First-principles data

formula  space group  case  method  remark  result
NbTaK₂O₆  Pm  ε = +4.5% along [001], all other strain components zero  DFT-PBEsol  -  strain energy 11.21 meV atom⁻¹; uniaxial normal stress (compression negative) 5.551 GPa
HgCd₄Te₅  I4̄  biaxially strained by +1% in the (001) plane  PET-OMAD-S+D3(BJ) (machine-learned potential)  -  strain energy 0.668 meV atom⁻¹; avg. in-plane stress (+ = tension) 0.324 GPa
TiZr₂Pb₃O₉  Pm  biaxially strained by -0.8% in the (010) plane  MACE-MPA-0 (machine-learned potential)  -  strain energy 0.981 meV atom⁻¹; avg. in-plane stress (+ = tension) -1.373 GPa
InCo₂CuO₄  C2/m  (001) biaxial strain, ε∥ = +2%, ε⊥ = 0  DFT-PBEsol  doubtful  strain energy 9.294 meV atom⁻¹
AuMg₃  P6₃/mmc  biaxially strained by +1.6% in the (0001) plane  SevenNet-l3i5 (machine-learned potential)  -  strain energy 3.528 meV atom⁻¹; avg. in-plane stress (+ = tension) 1.667 GPa
Sn₂Si₃Ge₅  C2  -2% uniaxial strain parallel to [100]  GFN1-xTB (tight binding)  -  strain energy 2.489 meV atom⁻¹; uniaxial normal stress (compression negative) -1.585 GPa
AlGa₄InP₆  Cm  biaxially strained by +1.5% in the (100) plane  PET-OMAD-S (machine-learned potential)  -  strain energy 4.400 meV atom⁻¹; avg. in-plane stress (+ = tension) 2.204 GPa
Mn₆ScGe₆  P6/mmm  +2% uniaxial strain parallel to [11̄00]  PET-OMat-S (machine-learned potential)  -  strain energy 4.024 meV atom⁻¹; uniaxial normal stress (compression negative) 4.520 GPa
SnC₃  P4̄m2  +0.8% uniaxial strain parallel to [001]  DFT-PBE  -  strain energy 0.802 meV atom⁻¹; uniaxial normal stress (compression negative) 3.358 GPa
Ga₂In₆Te₃Se₅  Pm  biaxially strained by +1% in the (001) plane  PBE+D3(BJ)  -  strain energy 1.103 meV atom⁻¹; avg. in-plane stress (+ = tension) 0.620 GPa
cubic caesium hexafluoroaluminate  -  +0.5% uniaxial strain parallel to [110]  DFT-PBEsol  -  strain energy 0.047 meV atom⁻¹; uniaxial normal stress (compression negative) 0.067 GPa
w-aluminium nitride  -  biaxially strained by -1.5% in the (0001) plane  DFT-PBEsol  -  strain energy 7.356 meV atom⁻¹; avg. in-plane stress (+ = tension) -7.159 GPa
SnGe₂SeTe₂  Imm2  biaxially strained by +1.2% in the (001) plane  DFT-PBE  -  strain energy 2.150 meV atom⁻¹; avg. in-plane stress (+ = tension) 1.044 GPa
YLuTa2O8  C2  +2.4% biaxial strain in the (001) plane  MACE-MPA-0 (machine-learned potential)  -  strain energy 8.943 meV atom⁻¹; avg. in-plane stress (+ = tension) 4.271 GPa
CdZnMg₂O₄  P4̄m2  +1% uniaxial strain parallel to [110]  DFT-PBEsol  -  strain energy 0.195 meV atom⁻¹; uniaxial normal stress (compression negative) 0.536 GPa
potassium chloropalladite  P4/mmm  biaxially strained by -0.75% in the (001) plane  PET-OMAD-S+D3(BJ) (machine-learned potential)  -  strain energy 0.337 meV atom⁻¹; avg. in-plane stress (+ = tension) -0.276 GPa
Pt₂CsSe₃  R3̄m  biaxially strained by -1% in the (101̄0) plane  PET-OMat-S (machine-learned potential)  -  strain energy 0.857 meV atom⁻¹; avg. in-plane stress (+ = tension) -0.471 GPa
kesterite copper zinc tin selenide  I4̄  (001) biaxial strain, ε∥ = -2.25%, ε⊥ = 0  SevenNet-0 (machine-learned potential)  -  strain energy 9.064 meV atom⁻¹; avg. in-plane stress (+ = tension) -2.851 GPa
TiZrGe₂Si₂  C2  biaxially strained by +2% in the (001) plane  PET-OMat-S (machine-learned potential)  -  strain energy 9.020 meV atom⁻¹; avg. in-plane stress (+ = tension) 4.220 GPa
Be₃Na₂S₄  P6̄m2  biaxially strained by -1.2% in the (0001) plane  DFT-PBE  -  strain energy 2.462 meV atom⁻¹; avg. in-plane stress (+ = tension) -1.733 GPa
CoMnNb₂Sb₂  R3m  +3% uniaxial strain parallel to [112̄0]  SevenNet-0 (machine-learned potential)  -  strain energy 3.348 meV atom⁻¹; uniaxial normal stress (compression negative) 1.862 GPa
Ga2AlAs3  Imm2  +2% uniaxial strain along [010]  PET-OMAD-S (machine-learned potential)  -  strain energy 2.603 meV atom⁻¹; uniaxial normal stress (compression negative) 1.826 GPa
Sn₂NiAg₅  Pm  biaxially strained by +1% in the (100) plane  SevenNet-0 (machine-learned potential)  -  strain energy 0.560 meV atom⁻¹; avg. in-plane stress (+ = tension) 0.470 GPa
chalcopyrite magnesium silicon diphosphide  -  +1.6% uniaxial strain parallel to [001]  MACE-MPA-0 (machine-learned potential)  -  strain energy 0.654 meV atom⁻¹; uniaxial normal stress (compression negative) 0.645 GPa